First-principles data

crystal  symmetry  case  theory  ΔE_f [eV]
Ti₃TaGe₂Si₆  C222  neutral Ti-site vacancy (VTi) (next to 4 Ge and 6 Si), pure-element reservoirs, 48-atom supercell  r2SCAN  3.56